{"compound": "AcIr₂P", "space_group": "P6₂22", "method": "DFT (PBE)", "ΔE_f [eV/atom]": -0.90}
{"compound": "La₆O₁₀", "space_group": "Cm", "method": "r2SCAN meta-GGA", "ΔE_f [eV/atom]": -3.41}
{"compound": "H₆Li₂Pd", "space_group": "Fm3̄m", "method": "r2SCAN meta-GGA", "ΔE_f [eV/atom]": -0.23}
{"compound": "Li3ErCl6", "space_group": "P321", "method": "r2SCAN+rVV10", "ΔE_f [eV/atom]": -2.34}
{"compound": "BaFH", "space_group": "F4̄3m", "method": "vdW-DF-cx", "ΔE_f [eV/atom]": -2.25}
{"compound": "cubic AsB", "space_group": "F4̄3m", "method": "HSE06+D3", "ΔE_f [eV/atom]": -0.14}
{"compound": "Bi₃LiO₆", "space_group": "R3", "method": "r2SCAN+rVV10", "ΔE_f [eV/atom]": -1.34}
{"compound": "ZnInIO6", "space_group": "P312", "method": "r2SCAN+rVV10", "ΔE_f [eV/atom]": -1.10}
{"compound": "MgNi4P2", "space_group": "P42/mnm", "method": "r2SCAN meta-GGA", "ΔE_f [eV/atom]": -0.57}
{"compound": "YIr3", "space_group": "R-3m", "method": "r2SCAN meta-GGA", "ΔE_f [eV/atom]": -0.64}
{"compound": "Cl₇Pb₂Tl", "space_group": "P2₁/m", "method": "r2SCAN+rVV10", "ΔE_f [eV/atom]": -1.21}
{"compound": "CaPtSi3", "space_group": "I4mm", "method": "r2SCAN meta-GGA", "ΔE_f [eV/atom]": -0.68}
{"compound": "BrNNp", "space_group": "P4/nmm", "method": "r2SCAN meta-GGA", "ΔE_f [eV/atom]": -1.84}
{"compound": "GaIrZn₂", "space_group": "F4̄3m", "method": "DFT (PBE)", "ΔE_f [eV/atom]": -0.09}
{"compound": "CrFO", "space_group": "Pmmn", "method": "r2SCAN+U+rVV10", "ΔE_f [eV/atom]": -2.64}
{"compound": "Mg₂O₄Pt", "space_group": "Cmmm", "method": "r2SCAN meta-GGA", "ΔE_f [eV/atom]": -1.99}
{"compound": "La₂S₂Te", "space_group": "P3̄m1", "method": "r2SCAN+rVV10", "ΔE_f [eV/atom]": -2.34}
{"compound": "AuCaGe", "space_group": "Pnma", "method": "r2SCAN meta-GGA", "ΔE_f [eV/atom]": -0.75}
{"compound": "BeGa2Te4", "space_group": "I-4", "method": "r2SCAN+rVV10", "ΔE_f [eV/atom]": -0.41}
{"compound": "NaPt", "space_group": "P-6m2", "method": "DFT (PBE)", "ΔE_f [eV/atom]": -0.18}
{"compound": "K₂La₄O₁₅Ti₄", "space_group": "P4/mmm", "method": "r2SCAN meta-GGA", "ΔE_f [eV/atom]": -3.36}
{"compound": "BaIr2Ge2", "space_group": "P21/c", "method": "r2SCAN+rVV10", "ΔE_f [eV/atom]": -0.68}
{"compound": "Al₆TbTh₂", "space_group": "P6/mmm", "method": "r2SCAN meta-GGA", "ΔE_f [eV/atom]": -0.50}
{"compound": "Bi₂CdO₄", "space_group": "C2/m", "method": "r2SCAN+D4", "ΔE_f [eV/atom]": -1.25}
{"compound": "SSnSr₃", "space_group": "Pnma", "method": "r2SCAN meta-GGA", "ΔE_f [eV/atom]": -1.39}
{"compound": "FLuO", "space_group": "R3̄m", "method": "r2SCAN+D4", "ΔE_f [eV/atom]": -4.07}
{"compound": "BiErO₄Pb", "space_group": "P4₂/m", "method": "r2SCAN meta-GGA", "ΔE_f [eV/atom]": -2.21}
{"compound": "InIrLaSn₂", "space_group": "P4/nmm", "method": "r2SCAN meta-GGA", "ΔE_f [eV/atom]": -0.61}
{"compound": "LaMg₃P₃", "space_group": "Pnma", "method": "r2SCAN+rVV10", "ΔE_f [eV/atom]": -1.06}
{"compound": "LiMgAlF6", "space_group": "P312", "method": "r2SCAN meta-GGA", "ΔE_f [eV/atom]": -3.69}
{"compound": "CHf₂HgS₂", "space_group": "R3̄m", "method": "r2SCAN+rVV10", "ΔE_f [eV/atom]": -1.18}
{"compound": "NTlZr₂ MAX phase", "method": "r2SCAN meta-GGA", "ΔE_f [eV/atom]": -1.12}